Simulation summary

## aminated monoclinic HfO2(001), with 3.8 bridging NH2 and 3.8 bridging OH per nm², etch step *Hf + *NH2 + HCl(g) → *Hf-Cl + NH3(g) (HCl turning NH2 into NH3), 1.06 nm² cell
r2SCAN+rVV10 results
remark: the surface is metastable, as it has a lower form
product-state length of the new Hf-Cl bond: 2.53 angstrom